First-principles data

## beryllium selenide (space group F-43m), [110] tensile deformation with full transverse and shear relaxation
r²SCAN results
Young's modulus (at small strain): 143 GPa